Simulation summary

r2SCAN+rVV10 predicts that BaMg2P2 (barium magnesium phosphide) in #139 has a cell volume per atom of 23.8 Å³ per atom.